Calculated properties

Within PBEsol, rock salt KBr (space group Fm-3m) is found to have a compression modulus of 15 GPa. Measurements on it find a bulk modulus of 14.8 GPa (rocksalt, 293 K).